{"formula": "Mo(110), with half a layer of O in threefold hollows (2×1)", "case": "band of the rock of NH2 bonded to two Mo (mixed with the twist of NH2 bonded to two Mo; the higher in wavenumber of 2 such; one mode per cell) at the reacting site after the step NH3 → NH2* + H* (NH3 dissociates at a bond to H), 1.1 nm² cell", "xc": "r²SCAN+rVV10", "remark": "not checked against measurements; the product may have lower forms", "IR intensity per cell with the field normal to the surface [km/mol]": 0.0}
{"formula": "non-crystalline In-Ga oxide of metal composition In:Ga = 1:1", "case": "In atom (with a share of the trapped electrons; neighbours O at 2.15, 2.15, 2.16 and 2.32 Å; nearest metal Ga at 2.96 Å; 1.74 Å from the defect) at an O vacancy (charge 0; the missing O was bonded to 3 In and 1 Ga; nearest metals In at 1.7 Å, Ga at 1.8 Å, In at 2.2 Å, In at 2.6 Å and Ga at 3.0 Å)", "xc": "r2SCAN", "remark": "a learned potential made the glass", "change in atomic-sphere s occupancy Δns (same atom, with the defect minus without)": 0.12}
{"formula": "one H atom on free-standing graphene with a divacancy whose 4 rim atoms are replaced by N", "case": "where it lands", "xc": "rev-vdW-DF2 on r²SCAN+rVV10 geometries", "total magnetization [μB]": 0.84}
{"formula": "reaction AlCpCl2* → AlCpCl* + Cl* on Al-terminated NiAl(100)", "xc": "optB88-vdW//rev-vdW-DF2", "remark": "this method puts whole depositions too far uphill; an adsorbate's ring lies on the surface, and has nearly left its metal", "energy change of the surface reaction, each species adsorbed on its own [eV]": -0.17}
{"formula": "unsaturated bond on a Si atom bonded to three C atoms, close to the interface of SiO2 on 4H-SiC(11-20)", "case": "0.8 Å into the 4H-SiC from interface 1, total charge 0, reaction: Si-H + H2O → Si-OH + H2", "xc": "HSE06", "remark": "one path at one site in one model; more than one step, with one saddle converged; the products have a lower arrangement; not checked against measurements", "activation energy of the reverse reaction [eV]": 0.40}
{"formula": "sublimation 1/2 Zn2(C9H18NO)2(Et)2(s) → ZnC11H23NO(g) (C9H18NO has SMILES CC1(C)CCCC(C)(C)N1[O-])", "case": "molecular crystal, space group P-1, 1 formula unit per primitive cell, an ordered model of a disordered crystal", "xc": "rev-vdW-DF2", "remark": "this method missed its lab check on differences between like compounds; probably too high, as the crystal has no thermal expansion or disorder", "S_gas − S_solid at 298 K and 1 bar [J/(mol K)]": 215}
{"formula": "gaseous Zr(NHMe)(OMe)3", "case": "name: trimethoxo(methylamido)zirconium", "xc": "binary-encounter-Bethe (BEB) theory on G0W0 levels//ωB97X-D3(BJ)", "remark": "not checked against measurements", "maximum total electron-impact ionization cross section [Å²]": 25.7, "electron energy at the peak of the ionisation cross section [eV]": 78}
{"formula": "4H-SiC", "case": "Re atom occupying a Si lattice site (ReSi), 4H polytype, charge 0, spin 1/2, on the hexagonal site of Si, about Cs symmetry, nucleus: Si with 4 C at 1.88 to 1.89 Å, 3.14 Å from the atom with the most spin, mean of 2 alike", "xc": "HSE06", "remark": "a mean over unlike nuclei or directions; the isotropic part lacks core polarization", "weakest principal silicon-29 hyperfine coupling [MHz]": -9.65, "middle principal silicon-29 HFC value by magnitude [MHz]": -10.2, "²⁹Si HF tensor principal value Aii (largest in magnitude) [MHz]": -13.9}
{"formula": "tetragonal WSi2", "sg": "I4/mmm", "case": "Zr atom occupying a Si lattice site (ZrSi)", "xc": "r2SCAN", "remark": "not checked against measurements; may not be converged with the cell's size", "defect formation energy of dissolved Zr, chemical potentials fixed by bulk Zr and bulk Si [eV]": 2.36}
{"formula": "bixbyite In2O3", "case": "P atom occupying an O lattice site (PO), charge +2, spin 1/2, about C1 symmetry, nucleus: In with 6 O at 2.10 to 2.26 Å, 3.26 Å from the atom with the most spin", "xc": "PBEsol on HSE06 geometries", "remark": "this charge is never the stable one; the isotropic part lacks core polarization", "¹¹⁵In isotropic hyperfine constant [MHz]": 58.5, "anisotropic ¹¹⁵In hyperfine interaction constant b (A∥ = a + 2b) [MHz]": 3.94}
{"formula": "amorphous In-Ga-Zn oxide (In:Ga:Zn = 1:3:6)", "case": "Zn atom (bonded to 4 O at 1.96 to 1.99 Å), defect-free, quenched sample 6", "xc": "HSE06 on r²SCAN geometries", "remark": "such values missed their lab check; a learned potential made the glass", "⁶⁷Zn quadrupole coupling C_Q (eQV_zz/h) [MHz]": 23.3}
{"formula": "HfO2/SiO2 bilayer on (001) silicon", "case": "Si atom (bonded to 3 O at 1.66 to 1.69 Å and 1 Hf at 2.75 Å; 1.5 Å from the defect's centre; 0.9 Å into the amorphous SiO2 from the SiO2/HfO2 interface nearest the channel's upper face) at an O vacancy (charge 0; 0.5 Å into the amorphous SiO2 from the SiO2/HfO2 interface nearest the channel's upper face) in a stack", "xc": "r²SCAN ΔSCF on HSE06 geometries", "remark": "atoms' shifts narrowly missed their lab check; one small model of the interface; the frozen core made Si's shifts 12% too large in test molecules", "change in the same atom's Si 2p binding energy on introducing the defect [eV]": -1.92}
{"formula": "non-crystalline Al3O3N", "case": "one Kr atom, at one cell's lowest site, centred 2.11 Å from the nearest atom of the undisturbed glass, closest contact Kr to O 2.55 Å", "xc": "r²SCAN+rVV10", "remark": "not checked against measurements; a learned potential made the glass", "gas insertion energy E_ins (w.r.t. the free gas, negative for binding) [eV]": 2.80, "change in zero-point energy on dissolution [eV]": 0.03}
{"formula": "gas-phase dissociation PtCl2(tmeda)⁻ (in loosely held pieces) → PtCl2⁻ + tmeda", "case": "tmeda: tetramethylethylenediamine", "xc": "ωB97M-V//ωB97X-D3(BJ)", "remark": "not checked against measurements", "dissociation energy at 0 K [eV]": 0.39}
{"formula": "amorphous SiO_x (x = 1.5) in a supercell of composition Si44O66", "case": "one N2 molecule", "xc": "r²SCAN on r²SCAN+rVV10 geometries", "remark": "not checked against measurements; the glass is a bond-switching model; in some cells the top is approximate, as no saddle converged", "median permeation activation energy EP (5 cells, maximum along the most favorable pathway through the glass, measured from the free gas) [eV]": 1.20}
{"formula": "HBr-treated bixbyite Y2O3(111) (bare before treatment, 4.6 HBr/nm² adsorbed)", "case": "1.94 nm² cell", "xc": "HSE06//r²SCAN+rVV10", "remark": "a rebuilt layer, which a real surface needn't reach", "vacuum-level shift ΔE_vac from the unmodified surface, with the slab-interior potential as reference [eV]": 1.03}